Calculated properties

- YAG (Y3Al5O12), Ce_Al defect, on the 16a site with 6 O neighbours at a mean 1.92 Å: DD-RSH-CAM (remark: not checked against measurements) zero-phonon energy for hole capture at a centre of charge 0 5.00 eV, relaxation energy E_rel (hole capture, initial charge 0) 1.37 eV, avg. phonon energy (h⁺ capture at q = 0) 79 meV, lower-bound Huang-Rhys factor for capture of a hole by the defect with charge 0 17.3, classical activation barrier to radiationless hole capture at a centre of charge 0 2.40 eV, emission peak energy for radiative hole capture in charge state 0 3.63 eV
- InAlP2 (P-4m2), interstitial Ti: DFT-HSE06 (remark: a lower state may be missing; this method missed its lab check on levels) ZPL energy for electron capture by the +2 charge state 1.38 eV, E_rel (e⁻ capture at q = +2) 0.63 eV, peak emission energy E_em for electron capture at charge +2 (if radiative) 0.75 eV, PL FWHM (300 K, electron capture, initial charge +2) 0.43 eV
- ordered AlSb0.5As0.5 (#115), Ta_i defect, an ordered alloy: DD-RSH-CAM (remark: a lower state may be missing; this method missed its lab check on levels) zero-phonon energy for hole capture at a centre of charge +1 0.79 eV, relaxation energy E_rel (hole capture, initial charge +1) 0.14 eV, avg. phonon energy (h⁺ capture at q = +1) 35 meV, lower-bound Huang-Rhys factor for capture of a hole by the defect with charge +1 4.1, classical activation barrier to radiationless hole capture at a centre of charge +1 0.74 eV, emission peak energy for radiative hole capture in charge state +1 0.65 eV
- diamond cubic Si (Fd-3m), Ti on Si's site: DD-RSH-CAM (remark: this method missed its lab check on levels) zero-phonon energy for hole capture at a centre of charge -1 0.88 eV, relaxation energy E_rel (hole capture, initial charge -1) 0.05 eV, emission peak energy for radiative hole capture in charge state -1 0.83 eV, full width at half maximum of the emission band at 300 K for hole capture at charge -1 0.12 eV
- WO3 (P21/c), Sr on W's site: r2SCAN with HSE06 band edges ZPL energy for electron capture by the +4 charge state 2.13 eV, E_rel (e⁻ capture at q = +4) 0.90 eV, PL FWHM (300 K, electron capture, initial charge +4) 0.63 eV
- Ga3AlP4 (P-43m), Pd on Ga's site, an ordered alloy: DD-RSH-CAM ZPL energy for electron capture by the 0 charge state 1.31 eV, E_rel (e⁻ capture at q = 0) 0.20 eV, mean phonon energy E_ph for capture of an electron by the 0 charge state 30 meV, lower bound to the Huang-Rhys S factor for electron capture at a centre in charge state 0 6.9, classical CC-diagram barrier to nonradiative electron trapping by a defect of charge 0 1.51 eV, peak emission energy E_em for electron capture at charge 0 (if radiative) 1.11 eV
- HfSiO4 (#141), Pb_Hf defect: r2SCAN with HSE06 band edges (remark: may be too deep; a charge may not be stable) zero-phonon energy for hole capture at a centre of charge -2 3.70 eV, relaxation energy E_rel (hole capture, initial charge -2) 0.96 eV, avg. phonon energy (h⁺ capture at q = -2) 79 meV, lower-bound Huang-Rhys factor for capture of a hole by the defect with charge -2 12.2, classical activation barrier to radiationless hole capture at a centre of charge -2 1.94 eV, full width at half maximum of the emission band at 300 K for hole capture at charge -2 0.68 eV
- BiSbTe3 (#10), Ti_i defect, an ordered alloy: r2SCAN+rVV10 with HSE06 band edges (remark: an unsure finite-size correction; a lower state may be missing; this method missed its lab check on levels) ZPL energy for electron capture by the +3 charge state 0.30 eV, E_rel (e⁻ capture at q = +3) 0.01 eV, PL FWHM (300 K, electron capture, initial charge +3) 0.05 eV
- Ga7AlAs8 (F-43m, No. 216), Bi-for-Al substitution, atomically ordered alloy: DD-RSH-CAM zero-phonon energy for hole capture at a centre of charge 0 0.94 eV, relaxation energy E_rel (hole capture, initial charge 0) 0.17 eV, avg. phonon energy (h⁺ capture at q = 0) 22 meV, lower-bound Huang-Rhys factor for capture of a hole by the defect with charge 0 7.6, classical activation barrier to radiationless hole capture at a centre of charge 0 0.92 eV, emission peak energy for radiative hole capture in charge state 0 0.78 eV
- HfZrO4 (Cmmm), interstitial Mn: r2SCAN with HSE06 band edges (remark: a lower state may be missing) zero-phonon energy for hole capture at a centre of charge +2 2.84 eV, relaxation energy E_rel (hole capture, initial charge +2) 1.16 eV, avg. phonon energy (h⁺ capture at q = +2) 66 meV, lower-bound Huang-Rhys factor for capture of a hole by the defect with charge +2 17.4, classical activation barrier to radiationless hole capture at a centre of charge +2 0.61 eV, full width at half maximum of the emission band at 300 K for hole capture at charge +2 0.70 eV
- rhombohedral Bi2Se3 (#166), Pd_Bi defect: r2SCAN+rVV10 with HSE06 band edges (remark: a charge may not be stable; this method missed its lab check on levels) ZPL energy for electron capture by the +1 charge state 0.50 eV, E_rel (e⁻ capture at q = +1) 0.29 eV, mean phonon energy E_ph for capture of an electron by the +1 charge state 14 meV, lower bound to the Huang-Rhys S factor for electron capture at a centre in charge state +1 21.0, classical CC-diagram barrier to nonradiative electron trapping by a defect of charge +1 0.03 eV
- orthorhombic Sb2Se3 (Pnma), interstitial Cr: DD-RSH-CAM (remark: a lower state may be missing; this method missed its lab check on levels) ZPL energy for electron capture by the +3 charge state 1.06 eV, E_rel (e⁻ capture at q = +3) 0.40 eV, mean phonon energy E_ph for capture of an electron by the +3 charge state 16 meV, lower bound to the Huang-Rhys S factor for electron capture at a centre in charge state +3 24.9, classical CC-diagram barrier to nonradiative electron trapping by a defect of charge +3 0.27 eV, peak emission energy E_em for electron capture at charge +3 (if radiative) 0.66 eV
- ordered Mg0.75Cd0.25Te (#215), Cr_i defect, an ordered alloy: r2SCAN+rVV10 with HSE06 band edges (remark: a lower state may be missing) ZPL energy for electron capture by the +2 charge state 2.35 eV, E_rel (e⁻ capture at q = +2) 0.28 eV, mean phonon energy E_ph for capture of an electron by the +2 charge state 21 meV, lower bound to the Huang-Rhys S factor for electron capture at a centre in charge state +2 13.4, classical CC-diagram barrier to nonradiative electron trapping by a defect of charge +2 3.84 eV, PL FWHM (300 K, electron capture, initial charge +2) 0.29 eV
- bixbyite Sc2O3, Pt_Sc defect, on the 24d site with 6 O neighbours at a mean 2.12 Å: DFT-HSE06 (remark: a charge may not be stable) zero-phonon energy for hole capture at a centre of charge -1 2.86 eV, relaxation energy E_rel (hole capture, initial charge -1) 1.16 eV, avg. phonon energy (h⁺ capture at q = -1) 49 meV, lower-bound Huang-Rhys factor for capture of a hole by the defect with charge -1 23.8, classical activation barrier to radiationless hole capture at a centre of charge -1 0.63 eV, emission peak energy for radiative hole capture in charge state -1 1.71 eV
- MgZn7Se8 (F-43m), Mo on Zn's site, an ordered alloy, on the 4b site with 4 Se neighbours at a mean 2.47 Å: DFT-HSE06 zero-phonon energy for hole capture at a centre of charge 0 1.49 eV, relaxation energy E_rel (hole capture, initial charge 0) 0.32 eV, avg. phonon energy (h⁺ capture at q = 0) 23 meV, lower-bound Huang-Rhys factor for capture of a hole by the defect with charge 0 14.3, classical activation barrier to radiationless hole capture at a centre of charge 0 1.05 eV, emission peak energy for radiative hole capture in charge state 0 1.17 eV
- ordered ZnSe0.25S0.75 (#215), Te_S defect, an ordered alloy: DD-RSH-CAM (remark: a charge may not be stable; not converged with the cell's size) ZPL energy for electron capture by the +1 charge state 3.35 eV, E_rel (e⁻ capture at q = +1) 0.48 eV, mean phonon energy E_ph for capture of an electron by the +1 charge state 23 meV, lower bound to the Huang-Rhys S factor for electron capture at a centre in charge state +1 20.7, classical CC-diagram barrier to nonradiative electron trapping by a defect of charge +1 4.29 eV, peak emission energy E_em for electron capture at charge +1 (if radiative) 2.87 eV
- cubic La2O3 (Ia-3), W on La's site, on the 24d site with 6 O neighbours at a mean 2.45 Å: DFT-HSE06 (remark: a charge may not be stable) zero-phonon energy for hole capture at a centre of charge +2 3.27 eV, relaxation energy E_rel (hole capture, initial charge +2) 1.13 eV, avg. phonon energy (h⁺ capture at q = +2) 72 meV, lower-bound Huang-Rhys factor for capture of a hole by the defect with charge +2 15.7, classical activation barrier to radiationless hole capture at a centre of charge +2 1.00 eV, emission peak energy for radiative hole capture in charge state +2 2.13 eV
- MgAl2O4 spinel (Fd-3m), Pb on Mg's site: DD-RSH-CAM zero-phonon energy for hole capture at a centre of charge 0 4.72 eV, relaxation energy E_rel (hole capture, initial charge 0) 1.15 eV, avg. phonon energy (h⁺ capture at q = 0) 87 meV, lower-bound Huang-Rhys factor for capture of a hole by the defect with charge 0 13.3, classical activation barrier to radiationless hole capture at a centre of charge 0 2.76 eV, emission peak energy for radiative hole capture in charge state 0 3.57 eV
- CdTe, Si_Cd defect: DFT-HSE06 (remark: a charge may not be stable) zero-phonon energy for hole capture at a centre of charge +1 1.00 eV, relaxation energy E_rel (hole capture, initial charge +1) 0.46 eV, avg. phonon energy (h⁺ capture at q = +1) 15 meV, lower-bound Huang-Rhys factor for capture of a hole by the defect with charge +1 31.1, classical activation barrier to radiationless hole capture at a centre of charge +1 0.16 eV, emission peak energy for radiative hole capture in charge state +1 0.54 eV
- GaP, Ir_Ga defect: DFT-HSE06 zero-phonon energy for hole capture at a centre of charge -1 1.34 eV, relaxation energy E_rel (hole capture, initial charge -1) 0.21 eV, avg. phonon energy (h⁺ capture at q = -1) 30 meV, lower-bound Huang-Rhys factor for capture of a hole by the defect with charge -1 6.9, classical activation barrier to radiationless hole capture at a centre of charge -1 1.54 eV, emission peak energy for radiative hole capture in charge state -1 1.13 eV
- ordered Ga0.25Al0.75P (#215), Cu_Al defect, an ordered alloy: DFT-HSE06 (remark: this method missed its lab check on levels) ZPL energy for electron capture by the -1 charge state 1.09 eV, E_rel (e⁻ capture at q = -1) 0.20 eV, mean phonon energy E_ph for capture of an electron by the -1 charge state 34 meV, lower bound to the Huang-Rhys S factor for electron capture at a centre in charge state -1 5.8, classical CC-diagram barrier to nonradiative electron trapping by a defect of charge -1 0.99 eV, peak emission energy E_em for electron capture at charge -1 (if radiative) 0.89 eV
- rhombohedral LiNbO3 (#161), Cd_Nb defect: r2SCAN with HSE06 band edges + a polaron self-interaction correction ZPL energy for electron capture by the -2 charge state 3.45 eV, E_rel (e⁻ capture at q = -2) 1.19 eV, mean phonon energy E_ph for capture of an electron by the -2 charge state 61 meV, lower bound to the Huang-Rhys S factor for electron capture at a centre in charge state -2 19.5, classical CC-diagram barrier to nonradiative electron trapping by a defect of charge -2 1.08 eV, PL FWHM (300 K, electron capture, initial charge -2) 0.70 eV
- ordered AlSb0.75As0.25 (#215), W_Al defect, an ordered alloy: r2SCAN+rVV10 with HSE06 band edges zero-phonon energy for hole capture at a centre of charge 0 0.80 eV, relaxation energy E_rel (hole capture, initial charge 0) 0.19 eV, avg. phonon energy (h⁺ capture at q = 0) 21 meV, lower-bound Huang-Rhys factor for capture of a hole by the defect with charge 0 9.3, classical activation barrier to radiationless hole capture at a centre of charge 0 0.47 eV, full width at half maximum of the emission band at 300 K for hole capture at charge 0 0.24 eV
- 2H-MoSe2 (#194), Li_Mo defect: r2SCAN+rVV10 with HSE06 band edges zero-phonon energy for hole capture at a centre of charge -2 0.87 eV, relaxation energy E_rel (hole capture, initial charge -2) 0.03 eV, full width at half maximum of the emission band at 300 K for hole capture at charge -2 0.09 eV